- CaZn₂GaAl (No. 44): r²SCAN computed bandgap 0.0 eV
- Mo2InGaO8 (Imm2): r²SCAN volume per atom 11 Å³/atom
- AuNiS₂ (No. 166): PBEsol compression modulus 108 GPa
- Ti3Cd (P63/mmc): HSE06 computed bandgap 0.0 eV
- La₂Si₂Te (No. 166): PET-OMat-S (machine-learned potential) (remark: without LO-TO splitting) highest optical phonon frequency at Γ 323 cm-1
- SrPdAgGe₂ (No. 22): r²SCAN+rVV10 density of states within about 0.4 eV of the Fermi energy 0.425 states/eV per atom
- Ce₂O₂Te (No. 164): PBEsol density of states within about 0.2 eV of the Fermi energy 2.292 states/eV per atom, near-E_F spin polarization 90.71 %, highest spin moment of any atom 0.855 μ_B, Hill-averaged shear modulus G_H 53.42 GPa, modulus of elasticity (Hill average) 134.6 GPa, elastic modulus C11 158.1 GPa
- Hg₃Ga₃Te₂SeI₃ (No. 157): rVV10 computed bandgap 0.4 eV